Calculated properties

| formula | space group | system | functional | result |
|---|---|---|---|---|
| Ca2PtAuN | P4/mmm | on the lattice of Ca2NiAuN | LDA | near-Fermi-level density of states (DOS, window half-width ≈ 0.2 eV) 0.289 states/eV per atom |
| Al2ScSn | P4/mmm | - | HSE06 | near-Fermi-level density of states (DOS, window half-width ≈ 0.2 eV) 0.449 states/eV per atom |
| intermetallic VCu | Pm-3m, #221 | - | WC | near-Fermi-level density of states (DOS, window half-width ≈ 0.2 eV) 1.080 states/eV per atom; mean Fermi speed 2.115 10⁵ m/s |
| ZrAuCd4 | P6/mmm | - | r2SCAN+SOC | near-Fermi-level density of states (DOS, window half-width ≈ 0.2 eV) 0.469 states/eV per atom |
| intermetallic TaRh7 | Fm-3m, #225 | - | PBEsol | near-Fermi-level density of states (DOS, window half-width ≈ 0.2 eV) 0.970 states/eV per atom; Hill shear modulus 164.3 GPa; Hill-averaged Young's modulus 415.1 GPa; elastic stiffness c11 451.6 GPa; elastic stiffness c12 211.8 GPa; elastic stiffness c44 203.0 GPa |
| Ga3AsSb2 | P3m1, #156 | on the lattice of Al3AsSb2 | PBEsol | near-Fermi-level density of states (DOS, window half-width ≈ 0.2 eV) 0.042 states/eV per atom |
| NbHf3C2N2 | P4mm, #99 | - | BEEF-vdW | near-Fermi-level density of states (DOS, window half-width ≈ 0.2 eV) 0.271 states/eV per atom |
| barium gold germanide BaAuGe3 | I4mm, #107 | - | HSE12 | near-Fermi-level density of states (DOS, window half-width ≈ 0.2 eV) 0.173 states/eV per atom |